HSEsol predicts that a (0001) film of Ge3N4 (about 8 Å thick, with Sb for the outermost N) has an electron affinity of 4.39 eV.

DFT (r2SCAN) predicts that Hf4Co7Ge3Si3 (R3m) has a density of states within about 0.4 eV of the Fermi level of 0.470 states/eV per atom.

hybrid DFT (HSE06) predicts that an In dopant on a Ga site (In_Ga) in AlGa4Ni (I4/mcm) (1 in 16) (remark: doubtful) has a density of states within about 0.4 eV of the Fermi level of 0.174 states/eV per atom.

hybrid DFT (HSE06) gives a neutral La vacancy (V_La) in Ga4AuRh3La2 (P-4m2) (30-atom cell, from the pure elements) (remark: doubtful: it includes the strain energy of another functional's geometry) a formation energy of 3.99 eV.

DFT-PBEsol predicts that a Ca dopant on a Mg site (Ca_Mg) in Pt2TiMgSr (I-4m2) (1 in 5) has a density of states within about 0.4 eV of the Fermi level of 0.877 states/eV per atom.

DFT (LDA) gives Sn2Sr3GeF18 (R32) (remark: doubtful: it includes the strain energy of another functional's geometry) an energy of mixing from SrSnF6 and SrGeF6 in the P312 structure of 1.282 meV/atom.

DFT-PBEsol gives ZnBeS2 (Cm) a mean electronic relative permittivity of 5.713 and a long-wavelength refractive index (mean over directions) of 2.390.

r2SCAN+D3(BJ)-ATM predicts that Ru2Ti3 (P4/mmm) has a theoretical band gap of 0.00 eV.

DFT-PBEsol gives Ga2Zr2Hf (P4/mbm) a volume of 19.1 Å³ per atom.

rVV10 gives TiHf3Te8 (R-3m) a formation energy of -0.71 eV per atom.

MACE-MPA-0 (machine-learned potential) gives Ag3CuPd6Sr2 (P-6m2) a shear modulus (Hill average) of 39.43 GPa, a Young's modulus (Hill average) of 102.1 GPa, a highest zone-centre vibration of the computed cell of 223.8 cm⁻¹, an energy of mixing from SrPd3Cu2 and SrPd3Ag2 in the P6/mmm structure of 10.16 meV/atom, a Poisson's ratio (Hill average) of 0.295 and a longitudinal speed of sound in a polycrystal of 4.018 km/s.

DFT (r2SCAN) predicts that Au5Ag3Li3 (Cm) has a density of states within about 0.4 eV of the Fermi level of 0.247 states/eV per atom and an energy of mixing from Li3Au8 and Li3Ag8 in the C2/m structure of -42.00 meV/atom.

hybrid DFT (HSE06) gives Ag2PO4(001) surface (Fddd) (5.9 Å film) a theoretical band gap of 0.00 eV.

DFT-PBEsol predicts that Li8S3O (Pm-3m) has a mean electronic relative permittivity of 3.870, a long-wavelength refractive index (mean over directions) of 1.967 and a birefringence (extraordinary less ordinary index) of 0.000.

DFT (r2SCAN) predicts that Mn substituting for Cu (next to 10 Cu and 2 Ti) in TiCu8 (I4/mmm) (1 in 24) has a substitution energy of 0.00 eV.

WC gives Ag2Ga4As2SeS3 (C2) (remark: doubtful: it includes the strain energy of another functional's geometry) a formation energy of -0.39 eV per atom.

DFT (r2SCAN) predicts that Al4Pt2Ru(11-20) surface (R-3m) (10.5 Å film) has a work function of 4.90 eV.

hybrid DFT (HSE06) predicts that NbSc2LiN4 (Fmm2) has a theoretical widest gap near the Fermi level of 1.650 eV and a theoretical gap between filled and empty levels of 1.650 eV.

DFT-PBEsol predicts that Cd3ZnHg2S2Se4 (P1) (remark: doubtful: it relaxed to a cell whose proportions differ from the given one's by over 8%) has a shear modulus (Hill average) of 17.36 GPa, a Young's modulus (Hill average) of 47.24 GPa, a highest zone-centre vibration of the computed cell of 284.5 cm⁻¹, an energy of mixing from HgZn2SSe2 and HgCd2SSe2 in the Cm structure of 2.384 meV/atom, a Poisson's ratio (Hill average) of 0.361 and a longitudinal speed of sound in a polycrystal of 3.563 km/s.

hybrid DFT (HSE06) gives the (010) surface of In5As2Sb3 (Cm) (6.7 Å film) an electron affinity of 4.26 eV.

r2SCAN+D3(BJ) predicts that a neutral S vacancy (V_S) (site 3 of 3) in Hf4S3Se3Te2 (P1) (24-atom cell) has a density of states within about 0.4 eV of the Fermi level of 0.303 states/eV per atom.

HISS gives ZnNb3 (Pm-3n) a density of states within about 0.4 eV of the Fermi level of 0.925 states/eV per atom.

r2SCAN+D3(BJ) predicts that an isolated sheet of PuI3 (plutonium(III) iodide) (Cmcm) (1 layer) has a largest spin moment on one atom of 4.936 μB.

MS1 gives MnNi3Te3Se (R3m) (remark: doubtful: it includes the strain energy of another functional's geometry) a formation energy of -0.15 eV per atom.